Simulation summary

DFT (r2SCAN) gives monoclinic Zr$_{4}$Sr$_{4}$O$_{11}$ [Pm, #6] a density of 5.32 g/cm³, an energy above competing phases of 57 meV/atom and a cohesive energy of 6.63 eV/atom.